Simulation summary

1. rhombohedral Ti₂NbCo₆Ni₃ (space group #160), +1% equibiaxial strain in (11-20): PET-OMat-S (machine-learned potential) energy relative to the unstrained cell 2.557 meV/atom, mean in-plane stress, positive in tension 3.422 GPa